DFT results

Na2PdCl5 (space group Cmcm); r2SCAN+rVV10; interband ε2 (0.5 eV) 0.00; interband ε2 (0.75 eV) 0.03; interband ε2 (1 eV) 0.16; interband ε2 (1.25 eV) 0.35; interband ε2 (1.5 eV) 0.52; interband ε2 (2 eV) 0.77
SrNiPdAs2 (space group I4/mmm); r2SCAN meta-GGA; interband ε2 (3 eV) 9.3; interband ε2 (5 eV) 6.9
ordered SnTe0.8S0.2 (space group I4/mmm); r2SCAN+rVV10; interband ε2 (3 eV) 16; interband ε2 (5 eV) 2.7
Nb14WPt (space group Cmmm); r2SCAN meta-GGA; interband ε2 (0.5 eV) 114; interband ε2 (0.75 eV) 64; interband ε2 (1 eV) 50; interband ε2 (1.25 eV) 37; interband ε2 (1.5 eV) 29; interband ε2 (2 eV) 25
Fe3SnGe2 (space group P6/mmm); r2SCAN meta-GGA; interband ε2 (3 eV) 14; interband ε2 (5 eV) 12
Cu3Au4Ga (space group Pmma); r2SCAN meta-GGA; interband ε2 (0.5 eV) 97; interband ε2 (0.75 eV) 45; interband ε2 (1 eV) 26; interband ε2 (1.25 eV) 12; interband ε2 (1.5 eV) 6.9; interband ε2 (2 eV) 6.2
NiPd4In5 (space group P4/mmm); r2SCAN meta-GGA; interband ε2 (0.5 eV) 11; interband ε2 (0.75 eV) 3.6; interband ε2 (1 eV) 2.2; interband ε2 (1.25 eV) 2.3; interband ε2 (1.5 eV) 3.8; interband ε2 (2 eV) 8.2
Cs2AgAu (space group Amm2); r2SCAN meta-GGA; interband ε2 (0.5 eV) 8.6; interband ε2 (0.75 eV) 10; interband ε2 (1 eV) 9.7; interband ε2 (1.25 eV) 8.4; interband ε2 (1.5 eV) 9.9; interband ε2 (2 eV) 8.0
BaYGa (space group P4/nmm); r2SCAN meta-GGA; interband ε2 (0.5 eV) 18; interband ε2 (0.75 eV) 15; interband ε2 (1 eV) 23; interband ε2 (1.25 eV) 19; interband ε2 (1.5 eV) 15; interband ε2 (2 eV) 21
Y3AgGa3Ge2 (space group P-62m); r2SCAN meta-GGA; interband ε2 (3 eV) 19; interband ε2 (5 eV) 6.7
SrNbGe3 (space group P6_3/mmc); r2SCAN meta-GGA; interband ε2 (0.5 eV) 24; interband ε2 (0.75 eV) 30; interband ε2 (1 eV) 25; interband ε2 (1.25 eV) 18; interband ε2 (1.5 eV) 25; interband ε2 (2 eV) 21
AgBi2F11 (space group Ibam); r2SCAN meta-GGA; interband ε2 (3 eV) 1.3; interband ε2 (5 eV) 0.27
SrHfBi2 (space group R-3m); r2SCAN+rVV10; interband ε2 (0.5 eV) 4.6; interband ε2 (0.75 eV) 7.7; interband ε2 (1 eV) 23; interband ε2 (1.25 eV) 23; interband ε2 (1.5 eV) 20; interband ε2 (2 eV) 8.8
BiSc5Te4 (space group Immm); r2SCAN+rVV10; interband ε2 (3 eV) 7.1; interband ε2 (5 eV) 9.0
Y2Pt4AuSi3 (space group P-4m2); r2SCAN meta-GGA; interband ε2 (0.5 eV) 69; interband ε2 (0.75 eV) 38; interband ε2 (1 eV) 26; interband ε2 (1.25 eV) 22; interband ε2 (1.5 eV) 19; interband ε2 (2 eV) 9.4
RhPd2Sb4 (space group C2/m); r2SCAN meta-GGA; interband ε2 (3 eV) 14; interband ε2 (5 eV) 6.4